Computed values

Task: estimate the HSE06-D3(BJ)//r2SCAN+rVV10 result for the reaction O-Si(SiCl3)(OH)2* + H2O → O-Si(OH)3* + SiHCl3 (co-reactant's ligand exchange; following O-H* + Si2Cl6 → O-Si(SiCl3)Cl2* + HCl and then O-Si(SiCl3)Cl2* + H2O → O-Si(SiCl3)Cl(OH)* + HCl and then O-Si(SiCl3)Cl(OH)* + H2O → O-Si(SiCl3)(OH)2* + HCl; the grafted Si is bonded to one O of the surface; SiCl3 = trichlorosilyl) on hydroxylated α-cristobalite SiO2(101) (single silanols, 4.9 OH/nm²) (in-plane supercell area of 1.63 nm²).
Answer: lowest unoccupied level of the slab (after the step, with any gaseous product gone, relative to vacuum) -1.46 eV

Q: What does HSE06-D3(BJ)//r2SCAN+rVV10 give for the etch step (*Ge)GeCl3 + HF(g) + H2O(g) → *GeH + GeCl3F(g) + H2O(g) (HF breaking the last Ge-Ge back bond, with H2O as the proton's relay) on hydrogen-terminated germanium (111) with one Ge-H bond per top-layer atom (simulation cell of 1.25 nm²) (remark: its k-points omit Γ, so the gap may be too wide)?
A: The lowest unoccupied level of the slab (after the step, with any gaseous product gone, relative to vacuum) is -3.04 eV.

Q: What does HSE06-D3(BJ)//r2SCAN+rVV10 give for the reaction N-H* + Zr(OMe)4 → N-Zr(OMe)3* + MeOH (first ligand exchange) on (0001) surface of β-Si3N4 covered with NH2 (6.0 nm⁻²) and NH (6.0 nm⁻²) (in-plane supercell area of 1.50 nm²)?
A: The lowest unoccupied level of the slab (after the step, with any gaseous product gone, relative to vacuum) is -0.78 eV.